DFT results

an isolated pair of neutral Na and Bi atoms, lowest electronic state found, head-on collision, by centre-of-mass energy by scalar-relativistic r²SCAN (remark: not checked against measurements; lacks spin-orbit coupling, which matters here) -> distance of closest approach r0 at E = 1 eV 2.178 Å, distance of closest approach r0 at E = 3 eV 1.978 Å, distance of closest approach r0 at E = 10 eV 1.649 Å, distance of closest approach r0 at E = 30 eV 1.341 Å, distance of closest approach r0 at E = 100 eV 1.046 Å
free pair of neutral niobium and ruthenium atoms, lowest electronic state found, head-on collision, by centre-of-mass energy by scalar-relativistic PBE0 (remark: not checked against measurements) -> distance of closest approach r0 at E = 1000 eV 0.674 Å, distance of closest approach r0 at E = 3000 eV 0.478 Å
free pair of neutral phosphorus and cobalt atoms, lowest electronic state found, head-on collision, by centre-of-mass energy by scalar-relativistic MP2 (remark: not checked against measurements) -> distance of closest approach r0 at E = 30 eV 1.099 Å, distance of closest approach r0 at E = 100 eV 0.874 Å, distance of closest approach r0 at E = 300 eV 0.680 Å, distance of closest approach r0 at E = 1000 eV 0.4627 Å, distance of closest approach r0 at E = 3000 eV 0.308 Å
free pair of neutral strontium and hafnium atoms, lowest electronic state found, head-on collision, by centre-of-mass energy by scalar-relativistic r²SCAN (remark: not checked against measurements) -> distance of closest approach r0 at E = 300 eV 0.934 Å, distance of closest approach r0 at E = 1000 eV 0.689 Å, distance of closest approach r0 at E = 3000 eV 0.510 Å
free pair of neutral phosphorus and tantalum atoms, lowest electronic state found, head-on collision, by centre-of-mass energy by scalar-relativistic CCSD(T) (remark: not checked against measurements; lacks spin-orbit coupling, which matters here) -> distance of closest approach r0 at E = 1 eV 1.692 Å, distance of closest approach r0 at E = 3 eV 1.639 Å, distance of closest approach r0 at E = 10 eV 1.511 Å, distance of closest approach r0 at E = 30 eV 1.309 Å, distance of closest approach r0 at E = 300 eV 0.804 Å
free pair of neutral gallium and iridium atoms, lowest electronic state found, head-on collision, by centre-of-mass energy by scalar-relativistic r²SCAN (remark: not checked against measurements; lacks spin-orbit coupling, which matters here) -> distance of closest approach r0 at E = 1 eV 1.769 Å, distance of closest approach r0 at E = 3 eV 1.705 Å, distance of closest approach r0 at E = 10 eV 1.566 Å, distance of closest approach r0 at E = 30 eV 1.370 Å, distance of closest approach r0 at E = 100 eV 1.120 Å
free pair of neutral nitrogen and tungsten atoms, lowest electronic state found, head-on collision, by centre-of-mass energy by scalar-relativistic ωB97M-V (remark: not checked against measurements) -> distance of closest approach r0 at E = 300 eV 0.660 Å, distance of closest approach r0 at E = 1000 eV 0.4592 Å, distance of closest approach r0 at E = 3000 eV 0.3096 Å
free pair of neutral oxygen and palladium atoms, lowest electronic state found, head-on collision, by centre-of-mass energy by scalar-relativistic r²SCAN (remark: not checked against measurements) -> distance of closest approach r0 at E = 1 eV 1.407 Å, distance of closest approach r0 at E = 3 eV 1.350 Å, distance of closest approach r0 at E = 10 eV 1.229 Å, distance of closest approach r0 at E = 30 eV 1.062 Å, distance of closest approach r0 at E = 100 eV 0.841 Å, distance of closest approach r0 at E = 300 eV 0.647 Å
free pair of neutral gallium and osmium atoms, lowest electronic state found, head-on collision, by centre-of-mass energy by scalar-relativistic PBE0 (remark: not checked against measurements) -> distance of closest approach r0 at E = 300 eV 0.886 Å, distance of closest approach r0 at E = 1000 eV 0.663 Å, distance of closest approach r0 at E = 3000 eV 0.4894 Å
free pair of neutral rubidium and iodine atoms, lowest electronic state found, head-on collision, by centre-of-mass energy by scalar-relativistic ωB97M-V (remark: not checked against measurements) -> distance of closest approach r0 at E = 1000 eV 0.699 Å, distance of closest approach r0 at E = 3000 eV 0.4899 Å
an isolated pair of neutral Cs and Bi atoms, lowest electronic state found, head-on collision, by centre-of-mass energy by scalar-relativistic r²SCAN (remark: not checked against measurements) -> distance of closest approach r0 at E = 300 eV 1.071 Å, distance of closest approach r0 at E = 1000 eV 0.799 Å, distance of closest approach r0 at E = 3000 eV 0.584 Å
free pair of neutral chromium and silver atoms, lowest electronic state found, head-on collision, by centre-of-mass energy by scalar-relativistic CCSD(T) (remark: not checked against measurements; less sure, as one determinant describes the pair poorly) -> distance of closest approach r0 at E = 1 eV 1.946 Å, distance of closest approach r0 at E = 3 eV 1.817 Å